DFT results

1. rhenium (Re) in P6₃/mmc, no. 194, neutral Vac_Re: r2SCAN+rVV10 on rescaled r2SCAN geometries (remark: not checked against measurements) formation energy 3.4 eV
2. tungsten (W) in Pm-3n, no. 223, neutral Vac_W, lowest-energy W site: RPBE on rescaled r2SCAN geometries (remark: not checked against measurements) formation energy 3.5 eV [experimental value: W (bcc, Im-3m): vacancy formation energy 3.6 eV (quenching)]